Calculated properties

GGA-PBEsol run on cubic CaHfIrZn in F4̄3m, (110)-oriented surface, 4.7 Å thick layer finished: specific surface energy = 0.84 J/m²
PBE+D3(BJ) run on Al4P3As in R3m, (11-20) surface, 9.8 Å film finished: computed direct band gap = 1.179 eV
revPBE+D3(BJ) run on trigonal In₄GaAlN₆ in P3m1, neutral point defect V_N (site 4 of 6), 36-atom host supercell, chemical potentials taken from the elemental phases (remark: doubtful: it includes the strain energy of another functional's geometry) finished: formation energy E_f = 1.97 eV
PBE+D3(BJ) run on rhombohedral ordered Sn₀.₂₅Si₀.₂₅Ge₀.₅ in R3m, (112̄0)-oriented surface, 8.2 Å thick hydrogen-passivated film finished: electron affinity χ = 3.49 eV